Computed values

Compound, Space group, Theory, Result
Ba3U2PuO9, Cm, r2SCAN+U, E_hull 29 meV per atom; D_calc 8.12 g/cm³
VTiLa₂N₅, Cmc2₁, r2SCAN meta-GGA, B/G ratio 2.24; longitudinal speed of sound 6.11 km s⁻¹; shear-wave speed c_s 3.23 km s⁻¹; mean acoustic wave velocity 3.61 km s⁻¹; θ_D 450 K; minimum phonon thermal conductivity 1.2 W m-1 K-1